DFT results

compound	symmetry	case	method	remark	result
indium aluminum phosphide InAl3P4	P-43m, cubic	substitutional vanadium impurity at the In site, ordered alloy	DD-RSH-CAM	this method missed its lab check	maximum stable charge state, q_max 0.00 e; minimum stable charge q_min -1 e
Ge4SeS3	P-1	Si on S's site, an ordered alloy, on the 2i site with 3 Ge neighbours at a mean 2.44 Å	HSE06	a further charge may be stable; a charge may not be stable	maximum stable charge state, q_max 4 e
zinc-blende BP	F-43m	Ag on B's site	DD-RSH-CAM	a charge may not be stable	maximum stable charge state, q_max 2 e
fluorite CeO2	-	K_Ce	DD-RSH-CAM	-	maximum stable charge state, q_max 1 e; minimum stable charge q_min -3 e
cubic ZnSe	-	Ir_Zn	HSE06	a charge may not be stable	maximum stable charge state, q_max 2 e
Si2CN4	Aea2, orthorhombic	Pt_i	HSE06	a lower state may be missing; a further charge may be stable; this method missed its lab check	maximum stable charge state, q_max 2 e
B1 PbS	-	Mg_i	r2SCAN+rVV10 with HSE06 band edges	a further charge may be stable; a lower state may be missing; this method missed its lab check	maximum stable charge state, q_max 2 e; minimum stable charge q_min 0.00 e
YAl3N4	Cm	Sr on Y's site, an ordered alloy	DD-RSH-CAM	a further charge may be stable; this method missed its lab check	maximum stable charge state, q_max 3 e; minimum stable charge q_min -1 e
cristobalite-like GeSe2	I-42d, tetragonal	N_i	HSE06	a lower state may be missing; a further charge may be stable; this method missed its lab check	maximum stable charge state, q_max 1 e; minimum stable charge q_min -1 e
luzonite Ga3AlAs4	-	O_As, ordered alloy	DD-RSH-CAM	a further charge may be stable; this method missed its lab check	maximum stable charge state, q_max 1 e; minimum stable charge q_min -1 e
magnesium zinc selenide MgZnSe2	P-4m2, tetragonal	Mo_i, ordered alloy	r2SCAN+rVV10 with HSE06 band edges	a lower state may be missing	maximum stable charge state, q_max 3 e; minimum stable charge q_min -1 e
Al8SbAs7	F-43m, cubic	Pb_Al, ordered alloy, 16e site, 4 As neighbours at a mean 2.48 Å	r2SCAN with HSE06 band edges	this method missed its lab check	maximum stable charge state, q_max 1 e
zinc-blende ZnS	F-43m, cubic	As_i	r2SCAN with HSE06 band edges	a lower state may be missing; a further charge may be stable; the guest may have taken a host atom's site	maximum stable charge state, q_max 3 e
hafnium zirconium oxide HfZrO4	P21, monoclinic	Be_Zr, ordered alloy	DD-RSH-CAM	a further charge may be stable	maximum stable charge state, q_max 3 e; minimum stable charge q_min -2 e
Al4Sb3As	P-43m, cubic	Ge_Al, ordered alloy	HSE06	a lower state may be missing; a further charge may be stable; this method missed its lab check	maximum stable charge state, q_max 1 e
rhombohedral BaTiO3	R3m, rhombohedral	Zr_Ba	r2SCAN with HSE06 band edges	a further charge may be stable	maximum stable charge state, q_max 2 e; minimum stable charge q_min 1 e